First-principles data

r2SCAN meta-GGA predicts that TiPbRa2O6 in Amm2, orthorhombic has a density of 8.76 g/cm3, a signed distance to the hull of all other phases (positive above) of 12 meV/atom and a cohesive energy per atom of 5.32 eV/atom.